First-principles data

Q: What does RPBE give for Co on Si sites at the (211) twin boundary in C11b MoSi2 (1 solute atom per 0.85 nm²) (remark: not checked against measurements; the solute relaxes over 1 Å off that site)?
A: The segregation energy at the most stable site, relative to a substitutional site in bulk MoSi2 (negative = favorable segregation) is -2.15 eV.

Task: estimate the PBEsol result for Cu substituting for Si at the coincidence interface of tetragonal MoSi2(110) with bcc Ta(110) (one solute atom per 1.06 nm², matched at 3:7 surface cells, rotated by 24.7°, Ta strained by 1.4% and -3.1%) (remark: not checked against measurements; an idealized interface, with no sites tried inside the Ta).
Answer: segregation energy at the most stable site, relative to a substitutional site in bulk MoSi2 (negative = favorable segregation) -0.22 eV

Task: estimate the r2SCAN result for B substituting for Si at the coincidence interface of tetragonal MoSi2(110) with Ti(0001) (substituting on the most compressed Si site, one solute atom per 0.71 nm², matched at 4:9 surface cells, rotated by 0.1°, Ti strained by 2.8% and 2.5%) (remark: not checked against measurements; an idealized interface, with no sites tried inside the Ti; a lower structure may exist; a lower, rearranged form isn't counted; the solute relaxes over 1 Å off that site).
Answer: solute segregation energy, referenced to a substitutional site in bulk MoSi2 (negative values favour segregation) -1.10 eV

Task: estimate the r2SCAN result for substitutional Ti on an Si site at the coincidence interface between tetragonal MoSi2(110) and Si-terminated cubic 3C-SiC(111) (one solute atom per 0.71 nm², with SiC strained -2% and -2.3% to fit a 4:9 surface-cell match at 0.1° rotation) (remark: not checked against measurements; an idealized interface, with no sites tried inside the SiC).
Answer: segregation energy at the most stable site, relative to a substitutional site in bulk MoSi2 (negative = favorable segregation) -2.06 eV